Computed values

| Formula | System | Method | Remark | Result |
|---|---|---|---|---|
| Zn and Hf co-doped wurtzite Al0.75Sc0.25N (2.08% and 2.08% of cation sites, respectively) | fully relaxed, single Al34Sc12HfZnN48 SQS | DFT (PBEsol) | the same calculation in HSE06 missed its lab check | computed band gap (counting any defect levels) 3.20 eV |
| polar orthorhombic (Pca21) ZrO2 with La on 6.25% of the cation sites and compensating vacancies on 1.56% of the O sites | (001) film at -3% biaxial strain, one quasi-random Zr30La2O63 cell, uniform polarization reversal with the polar and spacer layers swapping roles | HSE06 on r2SCAN+rVV10 geometries | - | computed band gap (at the transition state) 5.04 eV |
| polar orthorhombic (Pca21) HfO2 with Gd on 6.25% of the cation sites and compensating vacancies on 1.56% of the O sites | (001) film at -1% biaxial strain, one quasi-random Hf30Gd2O63 cell, lowest unconstrained path found for polarization reversal in 32 formula units | HSE06 on r2SCAN+rVV10 geometries | 4f levels left out | computed band gap (at the transition state) 5.19 eV |
| polar o-Hf0.5Zr0.5O2 with 6.25% of the cations replaced by Gd and 1.56% of the O sites left vacant as compensation | (001) film, εxx = εyy = +2%, single SQS cell (Hf15Zr15Gd2O63), lowest unconstrained switching pathway found, 32 f.u. switched | HSE06 on r2SCAN+rVV10 geometries | 4f levels left out | computed band gap (at the transition state) 4.95 eV |
| rock salt GaN with As on 2.08% of the anion sites | Ga48N47As supercell, zero stress | HSE06 on r2SCAN+rVV10 geometries | this method missed its lab check | computed band gap (counting any defect levels) 1.24 eV |
| wurtzite AlN with Ca on 6.25% of the cation sites and compensating vacancies on 2.08% of the N sites | stress-free, one quasi-random Al45Ca3N47 cell, lowest unconstrained path found for polarization reversal in 48 formula units | HSE06 on r2SCAN+rVV10 geometries | - | computed band gap (at the transition state) 2.70 eV |
| perovskite BaTiO3 with 2 Nd for Ba and 1 Ba vacancy in 8 formula units | lowest arrangement found, stress-free, space group P4mm | HSE06 on r2SCAN+rVV10 geometries | not checked against measurements; 4f levels left out | computed band gap 3.50 eV |
| BP/WSSe heterobilayer (BP above, WSSe ordered Se–W–S bottom to top) in the AbA Ca stacking | stacking listed bottom to top, anions in uppercase, layers strained to a common in-plane lattice constant | HSE06 on r2SCAN+rVV10 geometries | not checked against measurements | computed band gap 1.40 eV |
| polar orthorhombic Hf0.5Zr0.5O2 (space group Pca2_1) with 6.25% of the cations replaced by Sc and 3.12% of the anions replaced by H | fully relaxed, single Hf15Zr15Sc2O62H2 SQS | HSE06 on r2SCAN+rVV10 geometries | not checked against measurements | computed band gap (counting any defect levels) 5.61 eV |
| Hf0.25Zr0.75O2 in the tetragonal P42/nmc structure with Ba replacing 6.25% of the cations, charge-balanced by vacancies on 3.12% of the O sites | fully relaxed, single Zr23Hf7Ba2O62 SQS | HSE06 on r2SCAN+rVV10 geometries | not checked against measurements; the tetragonal cell is distorted, and is tetragonal only on average | computed band gap (counting any defect levels) 5.59 eV |
| polar orthorhombic (Pca21) ZrO2 with La on 6.25% of the cation sites and F on 3.12% of the anion sites | stress-free, one quasi-random Zr30La2O62F2 cell, lowest unconstrained path found for polarization reversal in 32 formula units | HSE06 on r2SCAN+rVV10 geometries | - | computed band gap (at the transition state) 5.66 eV |
| polar orthorhombic (Pca21) HfO2 with Y on 6.25% of the cation sites and V on 6.25% of the cation sites | σ = 0, Hf28Y2V2O64 SQS (one configuration), lowest path found for P reversal of 32 f.u., no constraint on the path | HSE06 on r2SCAN+rVV10 geometries | the saddle is unconfirmed | computed band gap (at the transition state) 3.56 eV |
| antipolar orthorhombic (Pbca) Hf0.25Zr0.75O2 with Mg on 6.25% of the cation sites and compensating vacancies on 3.12% of the O sites | stress-free, one quasi-random Zr23Hf7Mg2O62 cell | DFT (PBEsol) | not checked against measurements | computed band gap (counting any defect levels) 3.72 eV |
| tetragonal (P42/nmc) Hf0.5Zr0.5O2 co-doped with 3.12 at.% Sc and 3.12 at.% P (cation basis) | fully relaxed, single Hf15Zr15ScPO64 SQS | HSE06 on r2SCAN+rVV10 geometries | not checked against measurements | computed band gap (counting any defect levels) 5.88 eV |
| polar orthorhombic (Pca21) Hf0.5Zr0.5O2 with Al on 12.5% of the cation sites and W on 6.25% of the cation sites | stress-free, one quasi-random Hf13Zr13Al4W2O64 cell, uniform polarization reversal with the polar and spacer layers swapping roles | HSE06 on r2SCAN+rVV10 geometries | another path to the same state is lower | computed band gap (at the transition state) 4.07 eV |
| polar o-HfO2 with 12.5% of the cations replaced by Ho and 3.12% of the O sites left vacant as compensation | stress-free, single Hf28Ho4O62 special quasirandom structure, collective polarization reversal through the nonpolar tetragonal intermediate | HSE06 on r2SCAN+rVV10 geometries | 4f levels left out | computed band gap (at the transition state) 5.63 eV |
| planar-constrained hexagonal h-AlN with 8.33% of the cations replaced by In and 8.33% by Lu | fully relaxed, single Al40In4Lu4N48 SQS | HSE06 on r2SCAN+rVV10 geometries | this method missed its lab check | computed band gap (counting any defect levels) 3.66 eV |
| Ca/Sn co-doped zinc-blende AlN (12.5% Ca and 12.5% Sn, as fractions of cation sites) | fully relaxed, single Al36Ca6Sn6N48 SQS | DFT-LDA | the same calculation in HSE06 missed its lab check | computed band gap (counting any defect levels) 1.56 eV |
| planar-constrained hexagonal h-ZnO with 4.17% of the cations replaced by Na and 4.17% by Y | fully relaxed, single Zn44Na2Y2O48 SQS | HSE06 on r2SCAN+rVV10 geometries | this method missed its lab check | computed band gap (counting any defect levels) 2.68 eV |
| planar-constrained hexagonal h-AlN with 16.7% of the cations replaced by Ca and 16.7% by Si | pinned to the wurtzite polymorph's (0001) surface mesh, biaxial in-plane strain of +3%, cation disorder from a single Al32Ca8Si8N48 SQS | HSE06 on r2SCAN+rVV10 geometries | this method missed its lab check | computed band gap (counting any defect levels) 3.60 eV |
| Y-doped antipolar orthorhombic Pbca Hf0.75Zr0.25O2 with 12.5% Y on the cation sites and 3.12% charge-compensating O vacancies on the O sites | fully relaxed, single Hf21Zr7Y4O62 SQS | DFT-LDA | not checked against measurements | computed band gap (counting any defect levels) 3.80 eV |
| Y,F-codoped monoclinic Hf0.5Zr0.5O2 (P21/c) with Y on 12.5% of cation sites and F on 6.25% of anion sites | fully relaxed, single Hf14Zr14Y4O60F4 SQS | HSE06 on r2SCAN+rVV10 geometries | not checked against measurements | computed band gap (counting any defect levels) 5.56 eV |
| Ca and Sn co-doped wurtzite GaN (16.7% and 16.7% of cation sites, respectively) | σ = 0, Ga32Ca8Sn8N48 SQS (one configuration), lowest path found for P reversal of 48 f.u., no constraint on the path | HSE06 on r2SCAN+rVV10 geometries | - | computed band gap (at the transition state) 1.69 eV |
| w-AlN with 2.08% P on the anion sublattice | no applied stress, Al48PN47 supercell, polarity inversion in 48 f.u. via the lowest-energy unconstrained route found | HSE06 on r2SCAN+rVV10 geometries | - | computed band gap (at the transition state) 4.39 eV |
| polar o-Hf0.5Zr0.5O2 with 6.25% of the cations replaced by Na and 4.69% of the O sites left vacant as compensation | fully relaxed, single Hf15Zr15Na2O61 SQS | HSE06 on r2SCAN+rVV10 geometries | not checked against measurements | computed band gap (counting any defect levels) 5.29 eV |
| polar orthorhombic (Pca21) ZrO2 | clamped to the polar phase's (101) plane at +3% biaxial strain, in its own lowest orientation | HSE06 on r2SCAN+rVV10 geometries | not checked against measurements | computed band gap 5.42 eV |
| α-In2Se3-type monolayer of Ga2SSe2 (S-Ga-Se-Ga-Se from the bottom) | polar form = fourfold metal below, reversed form = fourfold metal above, evaluated at the polar form's lattice | HSE06 on r2SCAN+rVV10 geometries | not checked against measurements | computed band gap 2.13 eV |
| Zn and Si co-doped wurtzite Al0.67Sc0.33N (2.08% and 2.08% of cation sites, respectively) | fully relaxed, single Al30Sc16SiZnN48 SQS | HSE06 on r2SCAN+rVV10 geometries | this method missed its lab check | computed band gap (counting any defect levels) 4.42 eV |
| polar orthorhombic (Pca21) Hf0.5Zr0.5O2 with Sr on 3.12% of the cation sites and compensating vacancies on 1.56% of the O sites | clamped to the polar phase's (111) plane at 0% biaxial strain, in its own lowest orientation, one quasi-random Zr16Hf15SrO63 cell | HSE06 on r2SCAN+rVV10 geometries | not checked against measurements | computed band gap (counting any defect levels) 5.16 eV |
| Y-doped antipolar orthorhombic Pbca Hf0.5Zr0.5O2 with 12.5% Y on the cation sites and 3.12% charge-compensating O vacancies on the O sites | film constrained in plane to the (001) net of the polar phase, biaxially strained by +2%, own lowest-energy orientation, alloy modeled by one Hf14Zr14Y4O62 SQS | r2SCAN+rVV10 | not checked against measurements | computed band gap (counting any defect levels) 4.24 eV |
| polar orthorhombic HfO2 (space group Pca2_1) with 6.25% of the cations replaced by Y and 3.12% of the anions replaced by H | stress-free, single Hf30Y2O62H2 special quasirandom structure, collective polarization reversal through the nonpolar tetragonal intermediate | HSE06 on r2SCAN+rVV10 geometries | - | computed band gap (at the transition state) 6.06 eV |
| zinc blende AlN with In on 16.7% of the cation sites and Y on 16.7% of the cation sites | stress-free, one quasi-random Al32In8Y8N48 cell | HSE06 on r2SCAN+rVV10 geometries | this method missed its lab check | computed band gap (counting any defect levels) 3.41 eV |